orthorhombic CrGe2O6 [Pmn2_1, No. 31] by r2SCAN+U (remark: the magnetic order is undecided) → largest atomic magnetic moment 1.89 μB, μ0M 0.28 T, magnitude of the spin polarization at the Fermi level 100 %, energy of the lowest non-ferromagnetic order relative to the ferromagnetic state 0.0 meV per magnetic atom
Ni5O4(SO4)2 [C2/m] by r2SCAN+U (remark: the magnetic order is undecided) → largest atomic magnetic moment 1.68 μB, μ0M 0.00 T, energy of the lowest non-ferromagnetic order relative to the ferromagnetic state -14 meV per magnetic atom
orthorhombic CsNiCrF6 [Imma, No. 74] by PBE → largest atomic magnetic moment 2.33 μB, μ0M 0.08 T, energy of the lowest non-ferromagnetic order relative to the ferromagnetic state -19 meV per magnetic atom
hexagonal KCoO3 [P6_3/mmc, No. 194] by r2SCAN → largest atomic magnetic moment 1.13 μB, μ0M 0.35 T, magnitude of the spin polarization at the Fermi level 100 %, energy of the lowest non-ferromagnetic order relative to the ferromagnetic state 4 meV per magnetic atom
trigonal SrFe4O7 [P312, No. 149] by r2SCAN → largest atomic magnetic moment 3.86 μB, μ0M 0.00 T, energy of the lowest non-ferromagnetic order relative to the ferromagnetic state -415 meV per magnetic atom
orthorhombic Ti4MoSi2B [Fmmm, No. 69] by r2SCAN → largest atomic magnetic moment 0.15 μB, μ0M 0.06 T, magnitude of the spin polarization at the Fermi level 9 %, energy of the lowest non-ferromagnetic order relative to the ferromagnetic state 5 meV per magnetic atom
EuAu2 [Imma] by PBE → largest atomic magnetic moment 6.77 μB, μ0M 1.13 T, magnitude of the spin polarization at the Fermi level 45 %, energy of the lowest non-ferromagnetic order relative to the ferromagnetic state 3 meV per magnetic atom
monoclinic Fe4O5(OH)3 [Pm, No. 6] by r2SCAN+U → largest atomic magnetic moment 3.92 μB, μ0M 0.08 T, magnitude of the spin polarization at the Fermi level 34 %, energy of the lowest non-ferromagnetic order relative to the ferromagnetic state -112 meV per magnetic atom
TlMn3AlO8 [R-3m] by r2SCAN+rVV10 (remark: the magnetic order is undecided) → largest atomic magnetic moment 2.54 μB, μ0M 0.57 T, energy of the lowest non-ferromagnetic order relative to the ferromagnetic state -1 meV per magnetic atom
cubic FeRu [Pm-3m, No. 221] by r2SCAN → largest atomic magnetic moment 3.16 μB, μ0M 0.00 T, magnitude of the spin polarization at the Fermi level 0.0 %, energy of the lowest non-ferromagnetic order relative to the ferromagnetic state -44.2 meV per magnetic atom
tetragonal TaFe3 [P4/mmm, No. 123] by r2SCAN → largest atomic magnetic moment 2.28 μB, μ0M 1.13 T, magnitude of the spin polarization at the Fermi level 81 %, energy of the lowest non-ferromagnetic order relative to the ferromagnetic state 30 meV per magnetic atom
hexagonal AgF3 [P6_322, No. 182] by r2SCAN → largest atomic magnetic moment 0.63 μB